* P63/mmc Co(0001) on R-3m SnSb2Te4(0001): r2SCAN+rVV10 (remark: this method failed a lab check: work of separation) W_sep 1.31 J m-2